| Compound | Symmetry | Theory | Remark | Compression modulus [GPa] |
|---|---|---|---|---|
| LaLiTe2 | P-3m1 | DFT-PBEsol | - | 30 |
| ZrCaTeO6 | P312 | PET-MAD-S 1.6 (machine-learned potential) | - | 101 |
| AuLaO3 | Ama2 | revPBE0 | - | 110 |
| NbNi | Cmcm | MACE-MPA-0 (machine-learned potential) | - | 172 |
| Si2Sb2Te3Se3 | P1 | MACE-MPA-0+D3(BJ) (machine-learned potential) | - | 23 |
| MoV2C2 | R-3m | DFT-PBEsol | - | 257 |
| KLi2SbS4 | I-42m | DFT-PBEsol | - | 27 |
| SbAsSSe2 | C2/m | rVV10 | - | 40 |
| Pt3Ir3Nb2 | Fmmm | MACE-MPA-0 (machine-learned potential) | - | 321 |
| Ni2SnIn | P4/mmm | HSE12s | - | 133 |
| Ti2Ni3Al | P4/mmm | DFT-HSE06 | - | 168 |
| AlZn2PdY | Imm2 | DFT-HSE06 | - | 87 |
| AlTiIrTa | F-43m | MACE-MPA-0 (machine-learned potential) | not the ground state | 220 |
| Cd4Zn2SeS3Te2 | C2 | MACE-MPA-0 (machine-learned potential) | - | 45 |
| In6AlAs6P | R3m | DFT-PBEsol | - | 59 |
| CaBa3P4As4 | Cm | MACE-MPA-0 (machine-learned potential) | doubtful: it relaxed to a cell whose proportions differ from the given one's by over 8% | 40 |
| InAuTi | F-43m | DFT-PBEsol | - | 119 |
| Zn2CdSeTeS | Cm | DFT-r2SCAN | - | 57 |
| Co3SrO4 | P4/mmm | DFT-r2SCAN | doubtful | 91 |
| Ta4CN3 | Pmm2 | DFT-PBEsol | - | 346 |
| Pt2WV | Cmmm | SevenNet-0 (machine-learned potential) | - | 311 |
| Mg2SeTe | P4/mmm | DFT-PBEsol | - | 56 |
| AuTa4 | Fmmm | PET-OMAD-S (machine-learned potential) | - | 187 |
| SnSrSO6 | P312 | PBE0-1/3 | - | 123 |